{"formula": "monoclinic WMoS₂Se₂", "sg": "Pm", "case": "-1.5% biaxial strain parallel to (001)", "xc": "SevenNet-l3i5+D3(BJ) (machine-learned potential)", "atomic volume [Å³ per atom]": 17.9}
{"formula": "monoclinic SnSi₅C₂Ge₄", "sg": "Cm", "xc": "PBE", "average DOS within approximately ±0.4 eV of the Fermi level [states/eV per atom]": 0.069}
{"formula": "MgZn3O4", "sg": "Cm", "case": "+3% uniaxial strain along [001]", "xc": "PW91", "atomic volume [Å³ per atom]": 12.4}
{"formula": "TiVSe₂Te₂", "case": "two-dimensional crystal, biaxial strain ε∥ = +1%", "xc": "LDA", "average DOS within approximately ±0.2 eV of the Fermi level [states/eV per atom]": 0.659, "spin polarisation in the vicinity of the Fermi level [%]": 37.81, "maximum atom-resolved spin moment [μB]": 0.918}
{"formula": "tetragonal ordered InP₀.₂As₀.₈", "sg": "I4̄", "case": "-1% biaxial strain parallel to (001)", "xc": "SevenNet-0 (machine-learned potential)", "remark": "without LO-TO splitting", "highest phonon wavenumber at q = 0 (without LO–TO splitting) [cm⁻¹]": 284}
{"formula": "tetragonal TbNi₉Ge₂", "sg": "I4₁/amd", "xc": "PBE", "E_form [eV atom⁻¹]": -0.34}
{"formula": "trigonal AgSbCl₄", "sg": "P3m1", "xc": "PBE+D3(BJ)", "calculated minimum direct band gap [eV]": 1.323}
{"formula": "WMo2C3", "sg": "P-6m2", "xc": "r2SCAN", "remark": "without LO-TO splitting", "highest phonon wavenumber at q = 0 (without LO–TO splitting) [cm⁻¹]": 716}
{"formula": "cubic Cs₂CuBiF₆", "sg": "Fm3̄m", "xc": "HSE06", "calculated band gap Eg [eV]": 2.70}
{"formula": "rhombohedral ordered Mg₀.₅Zn₀.₅O", "sg": "R3̄m", "xc": "AM05", "energy relative to the P4/mmm phase [meV per atom]": 5.19}
{"formula": "VSe₂", "case": "two-dimensional crystal, at the lattice parameters of NbSe₂", "xc": "LDA", "maximum atom-resolved spin moment [μB]": 0.252}
{"formula": "rhombohedral SbFe₃O₆", "sg": "R3", "xc": "PBEsol", "average DOS within approximately ±0.2 eV of the Fermi level [states/eV per atom]": 0.741, "spin polarisation in the vicinity of the Fermi level [%]": -20.73, "maximum atom-resolved spin moment [μB]": 3.555}
{"formula": "TiNbAlC", "sg": "P-3m1", "case": "+1.5% biaxial strain in the (0001) plane", "xc": "PET-MAD-S 1.6 (machine-learned potential)", "energy relative to the unstrained structure [meV per atom]": 5.884, "⟨σ∥⟩ (tension positive) [GPa]": 4.419}
{"formula": "trigonal TiSnS₃Se", "sg": "P3m1", "xc": "PBE+D3(BJ)", "atomic volume [Å³ per atom]": 20.7}
{"formula": "SnSiO4", "sg": "Pmn21", "case": "+0.5% biaxial strain in the (001) plane", "xc": "vdW-DF-C09", "direction-averaged hole mass mh (harmonic mean) [m_e]": 2.009, "energy relative to the unstrained structure [meV per atom]": 0.568, "⟨σ∥⟩ (tension positive) [GPa]": 1.766}
{"formula": "monoclinic InGa₂Al₂As₅", "sg": "Cm", "case": "-1% biaxial strain parallel to (001)", "xc": "PBE", "direction-averaged hole mass mh (harmonic mean) [m_e]": 0.109, "energy relative to the unstrained structure [meV per atom]": 1.838, "⟨σ∥⟩ (tension positive) [GPa]": -1.163}
{"formula": "TaPdSi4", "sg": "F222", "case": "at 20 GPa", "xc": "PBEsol", "average DOS within approximately ±0.2 eV of the Fermi level [states/eV per atom]": 0.576}
{"formula": "monoclinic ordered In₀.₇₅Ga₀.₂₅N", "sg": "Pm", "case": "+1.6% [010] uniaxial strain, lateral dimensions fixed", "xc": "GFN1-xTB (tight binding)", "energy relative to the unstrained structure [meV per atom]": 1.620, "uniaxial stress (tension positive) [GPa]": 1.975}
{"formula": "cubic MnGa₂O₄", "sg": "Fd3̄m", "experiment": "a = 8.435 Å (spinel, partly inverse, Mn0.80Ga0.20 on tetrahedral sites)", "xc": "PBEsol", "unit cell dimension a [Å]": 8.434, "density [g/cm^3]": 5.721, "mean nearest-neighbour (NN) spacing [Å]": 2.007}
{"formula": "delta-TiN", "xc": "LDA", "average DOS within approximately ±0.2 eV of the Fermi level [states/eV per atom]": 0.422, "average electron speed at the Fermi level [10⁵ m/s]": 7.061}
{"formula": "PbSi5C6", "sg": "P3m1", "xc": "PET-MAD-S 1.6 (machine-learned potential)", "arithmetic mean of the Voigt and Reuss shear moduli [GPa]": 136.7, "aggregate Young's modulus Y (VRH) [GPa]": 329.3, "second-order elastic constant C11 [GPa]": 392.6, "second-order elastic constant C12 [GPa]": 100.4, "second-order elastic constant C13 [GPa]": 63.18, "second-order elastic constant C33 [GPa]": 432.1}
{"formula": "CdBe3SSe3", "sg": "R3m", "xc": "PBEsol", "B0 [GPa]": 74}
{"formula": "monoclinic ZrSn₂SiO₈", "sg": "C2/m", "xc": "PBE", "direction-averaged hole mass mh (harmonic mean) [m_e]": 1.752}
{"formula": "trigonal MgZn₃S₂Se₂", "sg": "P3m1", "case": "pressure: 8 GPa", "xc": "WC", "direction-averaged hole mass mh (harmonic mean) [m_e]": 0.351}
{"formula": "monoclinic ordered Zr₀.₅Ti₀.₅O₂", "sg": "Pc", "case": "uniaxial strain ε = +0.75% along [100]", "xc": "PBEsol", "remark": "doubtful", "effective mass of electrons [m_e]": 1.79}
{"formula": "trigonal Zr₂Pb₄C₃Ge₃", "sg": "P3m1", "xc": "r2SCAN", "average DOS within approximately ±0.4 eV of the Fermi level [states/eV per atom]": 0.410}
{"formula": "cubic Ag₂PdSn", "sg": "F4̄3m", "xc": "optB88-vdW", "remark": "doubtful: it includes the strain energy of another functional's geometry", "E_form [eV atom⁻¹]": -0.11}
{"formula": "gamma-CuCl", "case": "initial space group R3m", "xc": "GFN1-xTB (tight binding)", "energy relative to wurtzite [meV per atom]": -5.03}
{"formula": "hexagonal SiPb", "sg": "P6₃/mmc", "xc": "PBE", "average DOS within approximately ±0.2 eV of the Fermi level [states/eV per atom]": 0.587, "energy relative to the I4̄m2 phase [meV per atom]": 13.08}
{"formula": "cubic KTlCr₂F₆", "sg": "Fm3̄m", "case": "+3% biaxial strain parallel to (001)", "xc": "r2SCAN0", "maximum atom-resolved spin moment [μB]": 3.789}
{"formula": "monoclinic Na₂CoRuO₄", "sg": "C2/m", "case": "+2.4% biaxial strain parallel to (100)", "xc": "PBE", "unit cell dimension a [Å]": 10.77, "b-axis lattice constant [Å]": 3.100, "unit-cell edge length c [Å]": 5.425, "density [g/cm^3]": 5.022, "mean nearest-neighbour (NN) spacing [Å]": 2.143, "shortest Co–X distance (X in the first shell) [Å]": 2.109}
{"formula": "tetragonal HfZrSi₂O₈", "sg": "I4̄m2", "case": "pressure: 12 GPa", "xc": "r2SCAN", "calculated minimum direct band gap [eV]": 6.005}